| formula | symmetry | theory | remark | energy of mixing ΔE_mix (reference states: Sc3InAlN5 and Y3InAlN5, both in space group Imm2) [meV per atom] |
|---|---|---|---|---|
| YSc2InAlN5 | Imm2 | r2SCAN | doubtful: the cell and its end members may not have kept one structure | 4.766 |